First-principles data

double perovskite WCuSr$_2$O$_6$ was studied in HSE06, where its theoretical band gap equals 3.7 eV.
Y$_4$MnGa$_{12}$ intermetallic [Im$\bar{3}$m] was studied in r2SCAN (remark: metallic, and in good metals electrons carry most of the heat), where its bulk modulus divided by modulus of rigidity equals 1.50, its longitudinal acoustic velocity equals 4.82 km s⁻¹, its shear wave velocity equals 2.87 km s⁻¹, its average sound velocity equals 3.18 km s⁻¹, its θ$_D$ equals 357 K and its κ$_L$,min equals 0.84 W/m-K.
sodium rhenium bromide (NaReBr$_6$) [C2/m] was studied in r2SCAN+rVV10, where its unsigned quadrupole coupling constant (QCC) of Re equals 372 MHz and its highest NQR transition frequency for Re equals 108 MHz.
Within r2SCAN+rVV10, Sr$_2$P$_2$Se$_6$ [P2$_1$/c] is found to have a principal EFG component V$_{zz}$ at the Sr site of -1.74 ×10²¹ V/m², a Sr quadrupolar asymmetry parameter η$_Q$ of 0.45, an unsigned quadrupole coupling constant (QCC) of Sr of 12.8 MHz, a highest NQR transition frequency for Sr of 2.10 MHz, a principal EFG component V$_{zz}$ at the P site of 0.38 ×10²¹ V/m² and a P quadrupolar asymmetry parameter η$_Q$ of 0.89.
CrInO$_4$Cl [C2/m] was studied in r2SCAN, where its electron band mass equals 2.80 m₀.
Within r2SCAN, Mg5Zn [Amm2] is found to have a real part ε$_1$ of the complex permittivity for 633 nm light of -36 and an imaginary part of the dielectric constant at a wavelength of 633 nm of 13.
Within r2SCAN, Ru$_2$CaCP [Cmcm] is found to have a stiffness matrix element C$_{11}$ of 216 GPa, a stiffness matrix element C$_{12}$ of 140 GPa, a stiffness matrix element C$_{13}$ of 119 GPa, a stiffness matrix element C$_{22}$ of 364 GPa, a stiffness matrix element C$_{23}$ of 113 GPa and a stiffness matrix element C$_{33}$ of 308 GPa.
Within r2SCAN, Sc4PdAl3 [P4/mmm] is found to have a principal EFG component V$_{zz}$ at the Pd site of -4.13 ×10²¹ V/m², a Pd quadrupolar asymmetry parameter η$_Q$ of 0.00, an unsigned quadrupole coupling constant (QCC) of Pd of 65.9 MHz and a highest NQR transition frequency for Pd of 19.8 MHz.
Mg$_9$ZnGa$_2$ intermetallic [P4/mmm] was studied in r2SCAN, where its bulk elastic modulus equals 47 GPa.
ZrPtIn$_2$ intermetallic [Cmcm] was studied in r2SCAN, where its unsigned quadrupole coupling constant (QCC) of In equals 133 MHz and its highest NQR transition frequency for In equals 22.1 MHz.
Within r2SCAN+U+rVV10, TlCoInCl6 [C2] is found to have a formation energy relative to the convex hull of 24 meV atom⁻¹, a density of 3.92 g/cm3 and a formation energy per atom including spin-orbit coupling of -1.194 eV per atom.
Within r2SCAN, barium calcium zirconium oxide (BaCa$_2$Zr$_2$O$_7$) [Imm2] is found to have an electron m* (∥ c) of 0.48 m₀, an effective electron mass in the a direction of 0.53 m₀ and an electron effective mass m$_e$* along the b direction of 3.9 m₀.